{"formula": "Ni₂PtCo₃", "sg": "P2/m", "xc": "TM", "net magnetization [μB/atom]": 1.18}
{"formula": "Mo₈Cu", "sg": "I4/mmm", "xc": "EAM (force field)", "lowest zone-centre optic mode frequency (negative when imaginary) [cm^-1]": 132.4}